{"formula": "Si impurity at the bcc-Mo Σ11(113)[1-10] STGB", "case": "one solute atom per 0.99 nm²", "xc": "r²SCAN", "remark": "only its sign was checked against measurements", "change in Griffith work of interfacial separation per solute atom (Rice-Wang, negative if embrittling), solute kept at the site where cleavage finds it [eV]": -0.26, "change in work of separation per area, solute retained at the site exposed by cleavage [J m⁻²]": -0.04}
{"formula": "N at the Mo(110)/TiN(111) coincidence interface with Ti-terminated TiN", "case": "one solute atom per 0.98 nm², matched at 14:13 surface cells, rotated by 0.8°, TiN strained by 0.2% and -2.7%", "xc": "RPBE", "remark": "the same calculation in r2SCAN missed its lab check; an idealized interface, with no sites tried inside the TiN", "Rice-Wang change in cleavage work per impurity atom (negative when embrittling), impurity left on the Mo side of the cleaved interface [eV]": 0.11}
{"formula": "fcc Cu Σ9 (221)[1-10] symmetrical tilt grain boundary with Zr impurity", "case": "one solute atom per 0.77 nm²", "xc": "PBEsol", "remark": "only its sign in r2SCAN was checked against measurements", "free-surface minus interface segregation energy per solute atom (Rice-Wang, negative = embrittling), with the most stable site on either fracture surface [eV]": 0.31}
{"formula": "Cl substituting for Ru at the coincidence interface of RuAl(110) with Ti(0001)", "case": "one solute atom per 1.26 nm², matched at 10:18 surface cells, rotated by 5.3°, Ti strained by -2.2% and -4.2%", "xc": "RPBE", "remark": "the same calculation in r2SCAN missed its lab check; an idealized interface, with no sites tried inside the Ti; a lower structure may exist; a lower, rearranged form isn't counted; the conductor would break within itself first", "Rice-Wang change in cleavage work per impurity atom (negative when embrittling), impurity left on the Ti side of the cleaved interface [eV]": -4.33}
{"formula": "B solute atom in the Σ7 (321)/[-111] symmetric tilt GB in face-centred cubic Rh", "case": "one solute atom per 0.81 nm²", "xc": "r²SCAN", "remark": "only its sign was checked against measurements; the host has moments that may be an artifact", "free-surface minus interface segregation energy per solute atom (Rice-Wang, negative = embrittling), with the most stable site on either fracture surface [eV]": 0.13, "ΔW_sep (solute at its lowest-energy fracture-surface site) [J m⁻²]": 0.03}
{"formula": "C at the (11-24)[1-100] symmetric tilt grain boundary in hcp Ru", "case": "one solute atom per 0.65 nm²", "xc": "RPBE", "remark": "only its sign in r2SCAN was checked against measurements", "free-surface minus interface segregation energy per solute atom (Rice-Wang, negative = embrittling), with the most stable site on either fracture surface [eV]": -0.42}
{"formula": "interstitial H at the coincidence interface of tetragonal MoSi2(110) with Ru(0001)", "case": "one solute atom per 1.24 nm², matched at 7:19 surface cells, rotated by 4.2°, Ru strained by 1.6% and 1.3%", "xc": "r²SCAN", "remark": "this method missed its lab check; an idealized interface, with no sites tried inside the Ru; the conductor would break within itself first", "Rice-Wang strengthening energy per solute atom (positive = strengthening, negative = embrittling), solute remaining on the MoSi2 surface [eV]": -0.53, "solute effect on work of separation, ΔW_sep per unit area, solute on the MoSi2 cleavage surface [J m⁻²]": -0.07}
{"formula": "sulfur substituted for titanium at the (131) twin boundary in C54-structured TiSi2", "case": "one solute atom per 0.73 nm², with a the shortest axis and c the longest", "xc": "PBEsol", "remark": "not checked against measurements", "free-surface minus interface segregation energy per solute atom (Rice-Wang, negative = embrittling), with the most stable site on either fracture surface [eV]": -3.10}